Relaxed structures from a DFT study of interstitial Ru at the perfect 60° dislocation in Si (Fd-3m)

They can include metastable forms and reference structures, such as a clean host or a free molecule. Learned potentials proposed many of the starting structures, and made any amorphous part.

The defect in the dipole's cell (RuSi576), relaxed in r2SCAN:
577
Lattice="18.2425 -18.9558 -1.0481 21.6862 18.9558 0.6063 0 0 15.3992" pbc="T T T"
Si 23.851 -0.404 -0.203
Si 26.002 0.436 -0.219
Si 17.619 -2.754 -0.068
Si 19.856 -16.192 0.04
Si 22.134 -15.4 0.041
Si 22.247 -5.921 0.042
Si 15.471 -3.59 0.007
Si 22.084 -3.557 -0.047
Si 24.288 -2.748 -0.035
Si 15.569 -15.348 0.109
Si 22.286 -13.032 0.083
Si 24.555 -12.272 0.114
Si 17.877 -12.214 0.108
Si 17.901 -9.864 0.119
Si 24.588 -9.88 0.105
Si 20.107 -9.071 0.087
Si 20.041 -6.712 0.051
Si 26.812 -6.661 0.098
Si 15.635 -5.943 0.092
Si 29.051 -5.762 0.149
Si 29.011 -3.323 0.07
Si 11.293 -3.179 0.148
Si 31.277 -2.276 0.084
Si 15.678 -13.018 0.167
Si 13.539 -9.144 0.193
Si 26.838 -9.08 0.154
Si 13.495 -6.827 0.156
Si 10.893 -0.93 0.334
Si 11.342 -9.878 0.362
Si 9.123 -6.146 0.491
Si 6.911 -6.799 0.61
Si 9.138 -3.859 0.594
Si 38.862 -0.421 0.578
Si 34.74 0.576 0.657
Si 4.988 -2.753 0.766
Si 32.47 0.208 0.826
Si 35.045 2.889 0.789
Si 30.859 3.801 0.934
Si 33.034 6.774 0.913
Si 5.442 -0.417 0.983
Si 7.714 0.31 1.046
Si 1.195 0.419 1.008
Si 29.442 0.667 1.026
Si 30.835 6.091 1.022
Si 8.41 2.62 1.138
Si 28.605 9.848 1.146
Si 28.77 2.912 1.21
Si 10.848 3.295 1.338
Si 10.846 5.749 1.29
Si 13.096 6.647 1.347
Si 26.483 6.743 1.279
Si 13.082 9.074 1.298
Si 26.419 9.078 1.28
Si 15.352 12.324 1.339
Si 24.3 13.061 1.349
Si 24.487 3.567 1.436
Si 17.676 5.93 1.415
Si 24.317 5.92 1.37
Si 19.89 6.722 1.412
Si 19.832 9.088 1.388
Si 15.325 9.911 1.354
Si 22.048 9.88 1.367
Si 22.089 12.241 1.395
Si 17.636 13.066 1.4
Si 24.453 15.414 1.427
Si 15.626 2.735 1.481
Si 22.327 2.748 1.508
Si 17.832 3.562 1.495
Si 17.789 15.442 1.451
Si 20.103 16.206 1.481
Si 13.973 -0.451 1.671
Si 20.54 -0.406 1.704
Si 27.371 -0.284 1.652
Si 16.111 0.397 1.651
Si 22.721 0.403 1.698
Si 18.745 -3.56 1.874
Si 25.524 -3.503 1.918
Si 14.369 -2.801 1.926
Si 20.927 -2.755 1.855
Si 16.56 -16.212 2.013
Si 18.792 -15.387 1.977
Si 18.947 -13.026 2.023
Si 21.183 -12.231 2.009
Si 21.221 -9.864 2.011
Si 23.456 -9.078 2.02
Si 16.734 -6.731 2.019
Si 23.409 -6.699 1.976
Si 18.916 -5.919 1.968
Si 25.641 -5.885 2.004
Si 27.76 -2.623 1.955
Si 14.598 -12.233 2.102
Si 14.618 -9.902 2.117
Si 27.977 -9.905 2.098
Si 16.801 -9.081 2.051
Si 30.215 -6.575 2.095
Si 12.429 -6.186 2.133
Si 12.359 -3.904 2.053
Si 32.534 -3.227 2.107
Si 32.47 -5.705 2.159
Si 10.236 -9.164 2.322
Si 34.951 -2.679 2.33
Si 10.224 -6.863 2.377
Si 37.851 0.402 2.522
Si 5.864 -5.977 2.559
Si 8.119 -2.954 2.554
Si 35.602 -0.393 2.552
Si 5.934 -3.648 2.659
Si 31.227 0.775 2.651
Si 33.998 3.662 2.746
Si 10.845 -0.896 2.778
Si 34.078 5.984 2.819
Si 2.217 -0.401 2.933
Si 31.785 3.027 2.885
Si 8.568 -0.672 2.965
Si 4.5 0.402 2.958
Si 4.974 2.742 3.013
Si 29.738 6.804 2.987
Si 29.702 9.11 3.044
Si 7.316 3.469 3.068
Si 7.431 5.862 3.095
Si 27.723 3.604 3.223
Si 27.595 5.953 3.179
Si 9.718 6.612 3.19
Si 11.963 9.935 3.199
Si 25.324 9.905 3.196
Si 25.346 12.238 3.25
Si 12.155 2.632 3.316
Si 14.288 5.89 3.29
Si 21.015 5.925 3.339
Si 16.517 6.72 3.323
Si 23.206 6.721 3.293
Si 16.47 9.107 3.282
Si 23.142 9.077 3.28
Si 18.712 9.888 3.308
Si 18.752 12.262 3.322
Si 21.002 13.039 3.329
Si 19 2.761 3.437
Si 25.597 2.772 3.37
Si 14.399 3.506 3.37
Si 21.187 3.564 3.413
Si 21.175 15.4 3.397
Si 23.427 16.221 3.38
Si 12.688 0.312 3.499
Si 17.221 -0.413 3.616
Si 23.971 -0.39 3.621
Si 19.384 0.411 3.598
Si 26.167 0.467 3.575
Si 22.098 -3.548 3.798
Si 17.626 -2.756 3.788
Si 24.313 -2.741 3.808
Si 19.849 -16.191 3.89
Si 15.503 -15.409 3.946
Si 22.127 -15.391 3.889
Si 22.286 -13.024 3.931
Si 20.104 -9.077 3.935
Si 20.045 -6.712 3.895
Si 15.636 -5.944 3.948
Si 22.255 -5.916 3.887
Si 15.481 -3.591 3.852
Si 29.069 -3.294 3.943
Si 11.215 -2.996 3.862
Si 15.65 -13.057 4.004
Si 24.556 -12.261 3.961
Si 17.858 -12.238 3.957
Si 17.894 -9.879 3.968
Si 24.595 -9.868 3.952
Si 26.849 -9.066 4.004
Si 26.834 -6.641 3.951
Si 29.084 -5.744 4.004
Si 13.548 -9.165 4.074
Si 13.51 -6.858 4.061
Si 11.342 -9.881 4.221
Si 31.499 -2.594 4.161
Si 9.131 -6.099 4.329
Si 9.131 -3.799 4.418
Si 38.846 -0.423 4.433
Si 32.173 -0.305 4.449
Si 34.478 0.444 4.426
Si 6.921 -6.774 4.454
Si 5.011 -2.758 4.634
Si 34.965 2.769 4.627
Si 33.029 6.771 4.776
Si 5.55 -0.433 4.878
Si 1.167 0.422 4.856
Si 30.819 3.841 4.87
Si 30.813 6.127 4.909
Si 7.891 0.288 4.985
Si 8.447 2.627 4.999
Si 28.608 9.87 4.994
Si 10.855 5.759 5.141
Si 26.455 6.812 5.065
Si 13.086 9.087 5.14
Si 26.407 9.13 5.095
Si 10.867 3.307 5.196
Si 24.314 5.931 5.21
Si 13.103 6.656 5.194
Si 19.829 9.093 5.234
Si 15.326 9.931 5.18
Si 22.049 9.881 5.213
Si 22.088 12.243 5.244
Si 15.352 12.351 5.155
Si 17.643 13.058 5.249
Si 24.305 13.053 5.201
Si 15.615 2.736 5.324
Si 22.318 2.757 5.346
Si 28.729 2.972 5.251
Si 17.828 3.558 5.338
Si 24.475 3.575 5.284
Si 17.673 5.93 5.259
Si 19.888 6.724 5.258
Si 17.799 15.424 5.3
Si 24.465 15.409 5.287
Si 20.1 16.202 5.331
Si 13.84 -0.495 5.491
Si 20.563 -0.403 5.522
Si 16.005 0.386 5.481
Si 22.736 0.413 5.492
Si 27.249 -0.324 5.615
Si 18.75 -3.563 5.723
Si 20.93 -2.753 5.698
Si 18.774 -15.395 5.823
Si 23.407 -6.702 5.825
Si 18.923 -5.921 5.815
Si 12.286 -3.731 5.816
Si 25.524 -3.507 5.767
Si 14.371 -2.803 5.763
Si 27.77 -2.639 5.819
Si 16.534 -16.221 5.854
Si 18.938 -13.034 5.872
Si 21.177 -12.237 5.859
Si 21.218 -9.868 5.861
Si 27.974 -9.912 5.947
Si 16.803 -9.085 5.899
Si 23.455 -9.082 5.869
Si 16.741 -6.731 5.867
Si 12.381 -6.055 5.95
Si 25.64 -5.889 5.855
Si 14.606 -12.261 5.952
Si 14.633 -9.936 5.974
Si 30.217 -6.604 5.958
Si 32.505 -5.854 6.067
Si 32.626 -3.47 6.085
Si 10.239 -9.135 6.168
Si 10.216 -6.834 6.22
Si 34.971 -2.735 6.201
Si 35.487 -0.407 6.342
Si 37.775 0.398 6.348
Si 29.09 0.887 6.347
Si 5.882 -5.976 6.418
Si 8.181 -2.953 6.428
Si 31.386 0.669 6.386
Si 5.98 -3.643 6.524
Si 34.015 3.647 6.587
Si 31.831 2.953 6.72
Si 34.086 5.971 6.666
Si 2.19 -0.403 6.761
Si 4.456 0.412 6.766
Si 8.773 -0.73 6.924
Si 4.971 2.745 6.851
Si 7.314 3.48 6.906
Si 7.428 5.868 6.938
Si 29.716 6.848 6.861
Si 29.704 9.148 6.904
Si 27.572 3.897 7.042
Si 27.504 6.176 7.019
Si 9.715 6.611 7.038
Si 14.287 5.883 7.138
Si 23.207 6.729 7.139
Si 16.466 9.112 7.122
Si 23.143 9.083 7.129
Si 11.96 9.917 7.05
Si 25.332 9.896 7.055
Si 25.36 12.234 7.104
Si 12.16 2.6 7.174
Si 25.566 2.788 7.223
Si 14.399 3.495 7.221
Si 21.016 5.927 7.185
Si 16.514 6.721 7.166
Si 18.71 9.885 7.16
Si 18.747 12.258 7.179
Si 20.996 13.035 7.18
Si 21.159 15.396 7.25
Si 23.409 16.217 7.225
Si 18.995 2.762 7.281
Si 21.182 3.564 7.259
Si 17.215 -0.41 7.423
Si 12.753 0.285 7.422
Si 19.388 0.411 7.414
Si 25.955 0.432 7.447
Si 23.81 -0.399 7.472
Si 22.084 -3.558 7.643
Si 17.616 -2.753 7.627
Si 24.287 -2.739 7.649
Si 19.846 -16.199 7.733
Si 22.127 -15.402 7.736
Si 20.037 -6.719 7.745
Si 22.245 -5.924 7.735
Si 15.469 -3.589 7.705
Si 15.499 -15.42 7.801
Si 22.284 -13.033 7.779
Si 24.555 -12.271 7.811
Si 17.851 -12.243 7.806
Si 17.889 -9.884 7.817
Si 24.591 -9.877 7.802
Si 20.099 -9.082 7.784
Si 26.825 -6.654 7.801
Si 15.635 -5.941 7.79
Si 29.059 -3.314 7.804
Si 11.294 -3.176 7.85
Si 15.646 -13.07 7.861
Si 13.541 -9.14 7.891
Si 26.844 -9.078 7.853
Si 13.495 -6.823 7.854
Si 29.075 -5.766 7.86
Si 31.496 -2.645 8.005
Si 10.896 -0.927 8.036
Si 11.343 -9.87 8.063
Si 9.123 -6.139 8.195
Si 6.913 -6.796 8.321
Si 9.139 -3.854 8.296
Si 32.194 -0.357 8.29
Si 38.811 -0.417 8.264
Si 34.472 0.42 8.289
Si 4.986 -2.757 8.465
Si 34.965 2.747 8.473
Si 33.035 6.782 8.612
Si 5.447 -0.421 8.684
Si 7.718 0.308 8.745
Si 1.164 0.413 8.704
Si 30.83 3.818 8.692
Si 30.831 6.11 8.744
Si 28.981 0.946 8.762
Si 8.412 2.617 8.836
Si 28.633 3.197 8.946
Si 28.602 9.852 8.868
Si 10.85 3.292 9.036
Si 10.847 5.744 8.985
Si 13.098 6.638 9.042
Si 26.432 6.832 8.991
Si 13.084 9.062 8.992
Si 26.393 9.142 8.987
Si 24.301 13.049 9.048
Si 24.449 3.584 9.136
Si 17.675 5.937 9.107
Si 24.294 5.938 9.071
Si 19.891 6.724 9.109
Si 19.83 9.09 9.086
Si 15.337 9.875 9.054
Si 22.048 9.88 9.064
Si 22.086 12.24 9.093
Si 15.371 12.269 9.054
Si 17.644 13.044 9.119
Si 24.451 15.404 9.126
Si 15.628 2.736 9.178
Si 22.296 2.757 9.203
Si 17.833 3.566 9.188
Si 17.793 15.418 9.191
Si 20.097 16.2 9.198
Si 16.119 0.398 9.347
Si 13.979 -0.45 9.369
Si 20.505 -0.409 9.388
Si 27.156 -0.306 9.406
Si 22.67 0.409 9.373
Si 20.918 -2.756 9.545
Si 18.739 -3.565 9.568
Si 25.496 -3.51 9.603
Si 14.372 -2.801 9.626
Si 16.542 -16.218 9.704
Si 18.78 -15.394 9.667
Si 18.94 -13.031 9.718
Si 21.176 -12.238 9.704
Si 21.214 -9.87 9.708
Si 16.792 -9.093 9.747
Si 23.449 -9.087 9.716
Si 16.728 -6.74 9.715
Si 23.396 -6.708 9.67
Si 18.911 -5.925 9.663
Si 25.624 -5.899 9.699
Si 27.729 -2.638 9.654
Si 14.58 -12.26 9.793
Si 14.608 -9.922 9.811
Si 27.964 -9.934 9.796
Si 30.195 -6.643 9.811
Si 12.431 -6.186 9.834
Si 12.361 -3.904 9.754
Si 32.485 -5.881 9.926
Si 32.552 -3.495 9.948
Si 10.237 -9.162 10.025
Si 30.99 0.676 10.016
Si 10.226 -6.861 10.08
Si 34.92 -2.736 10.085
Si 35.487 -0.41 10.192
Si 37.776 0.396 10.204
Si 5.861 -5.972 10.265
Si 8.12 -2.951 10.255
Si 5.935 -3.644 10.36
Si 33.968 3.597 10.419
Si 10.85 -0.896 10.481
Si 34.056 5.936 10.504
Si 2.207 -0.406 10.621
Si 31.77 2.851 10.577
Si 8.573 -0.67 10.666
Si 4.493 0.399 10.651
Si 4.969 2.737 10.706
Si 29.741 6.785 10.723
Si 7.311 3.46 10.763
Si 7.424 5.85 10.792
Si 29.71 9.097 10.763
Si 27.613 3.777 10.938
Si 27.54 6.083 10.895
Si 9.711 6.592 10.887
Si 11.953 9.889 10.898
Si 25.316 9.914 10.927
Si 12.156 2.629 11.015
Si 14.29 5.885 10.99
Si 21.008 5.926 11.044
Si 16.522 6.709 11.027
Si 23.196 6.728 11.002
Si 16.475 9.092 10.994
Si 23.135 9.082 10.985
Si 18.715 9.877 11.017
Si 18.757 12.249 11.039
Si 25.343 12.244 10.964
Si 21.005 13.034 11.034
Si 18.991 2.762 11.139
Si 25.546 2.8 11.073
Si 14.402 3.502 11.069
Si 21.177 3.566 11.121
Si 21.177 15.395 11.105
Si 23.429 16.214 11.082
Si 12.695 0.311 11.199
Si 17.221 -0.415 11.319
Si 23.845 -0.397 11.313
Si 19.383 0.412 11.303
Si 25.989 0.472 11.29
Si 22.078 -3.555 11.491
Si 17.627 -2.76 11.487
Si 24.282 -2.742 11.499
Si 19.841 -16.196 11.58
Si 22.118 -15.402 11.582
Si 15.581 -15.325 11.648
Si 22.273 -13.039 11.627
Si 24.566 -9.905 11.65
Si 20.108 -9.07 11.633
Si 20.04 -6.711 11.593
Si 26.761 -6.731 11.647
Si 15.634 -5.952 11.647
Si 22.247 -5.921 11.584
Si 15.482 -3.596 11.552
Si 28.895 -3.507 11.632
Si 11.217 -2.997 11.563
Si 15.679 -13 11.706
Si 24.54 -12.287 11.658
Si 17.881 -12.209 11.655
Si 17.901 -9.861 11.666
Si 26.812 -9.128 11.701
Si 28.985 -5.89 11.704
Si 13.542 -9.182 11.77
Si 13.508 -6.871 11.76
Si 31.209 -2.837 11.794
Si 11.339 -9.909 11.915
Si 9.132 -6.098 12.031
Si 30.723 -0.564 11.982
Si 9.132 -3.798 12.119
Si 38.823 -0.423 12.105
Si 6.922 -6.771 12.156
Si 34.766 0.662 12.158
Si 5.013 -2.754 12.333
Si 35.054 2.95 12.352
Si 1.151 0.42 12.538
Si 33.024 6.737 12.467
Si 5.547 -0.429 12.572
Si 30.87 3.69 12.593
Si 30.837 6.007 12.612
Si 7.888 0.288 12.683
Si 8.444 2.624 12.697
Si 28.607 9.873 12.699
Si 28.729 2.93 12.768
Si 10.851 5.749 12.842
Si 26.451 6.817 12.832
Si 13.082 9.065 12.848
Si 26.406 9.135 12.831
Si 32.64 0.381 12.917
Si 10.864 3.3 12.895
Si 24.305 5.939 12.921
Si 13.1 6.641 12.896
Si 19.831 9.085 12.943
Si 15.332 9.885 12.911
Si 22.048 9.879 12.921
Si 22.091 12.241 12.949
Si 15.363 12.284 12.913
Si 24.306 13.054 12.914
Si 15.614 2.733 13.029
Si 17.828 3.554 13.047
Si 24.457 3.585 13.001
Si 17.673 5.925 12.969
Si 19.888 6.718 12.968
Si 17.64 13.044 12.966
Si 17.798 15.416 13.035
Si 24.47 15.41 12.991
Si 20.098 16.197 13.04
Si 22.307 2.755 13.058
Si 13.843 -0.498 13.194
Si 20.549 -0.405 13.242
Si 16.008 0.384 13.187
Si 22.717 0.41 13.228
Si 27.073 -0.38 13.259
Si 29.084 0.67 13.282
Si 18.748 -3.567 13.426
Si 20.929 -2.756 13.403
Si 18.794 -15.39 13.524
Si 23.384 -6.72 13.526
Si 18.92 -5.927 13.517
Si 12.287 -3.738 13.516
Si 25.466 -3.543 13.462
Si 14.372 -2.807 13.464
Si 27.684 -2.687 13.509
Si 16.559 -16.201 13.558
Si 18.945 -13.028 13.572
Si 21.179 -12.24 13.559
Si 21.212 -9.873 13.561
Si 27.963 -9.926 13.649
Si 16.793 -9.095 13.6
Si 23.445 -9.097 13.569
Si 16.736 -6.739 13.568
Si 12.381 -6.064 13.648
Si 25.608 -5.921 13.553
Si 14.58 -12.287 13.656
Si 14.618 -9.956 13.675
Si 30.19 -6.627 13.66
Si 32.464 -5.807 13.758
Si 32.499 -3.387 13.762
Si 10.239 -9.153 13.861
Si 10.216 -6.848 13.916
Si 34.913 -2.683 13.885
Si 5.88 -5.968 14.116
Si 8.181 -2.952 14.128
Si 35.578 -0.376 14.08
Si 37.848 0.405 14.063
Si 5.979 -3.637 14.223
Si 33.907 3.578 14.31
Si 2.185 -0.397 14.448
Si 34.048 5.917 14.37
Ru 31.049 0.189 14.463
Si 4.452 0.413 14.46
Si 31.762 2.613 14.463
Si 4.966 2.745 14.549
Si 29.734 6.811 14.533
Si 8.77 -0.729 14.624
Si 7.31 3.477 14.605
Si 7.422 5.862 14.639
Si 29.707 9.118 14.588
Si 27.678 3.708 14.73
Si 27.562 6.027 14.714
Si 9.71 6.601 14.739
Si 14.284 5.88 14.845
Si 16.469 9.096 14.846
Si 23.145 9.081 14.837
Si 11.952 9.902 14.753
Si 25.334 9.893 14.78
Si 25.362 12.233 14.818
Si 12.156 2.598 14.876
Si 25.589 2.772 14.91
Si 14.396 3.493 14.925
Si 21.019 5.922 14.895
Si 16.514 6.71 14.88
Si 23.208 6.726 14.853
Si 18.71 9.879 14.866
Si 18.753 12.25 14.884
Si 20.999 13.034 14.882
Si 21.172 15.395 14.948
Si 23.415 16.224 14.923
Si 18.999 2.758 14.992
Si 21.186 3.56 14.974
Si 17.217 -0.411 15.134
Si 12.751 0.283 15.123
Si 19.392 0.408 15.135
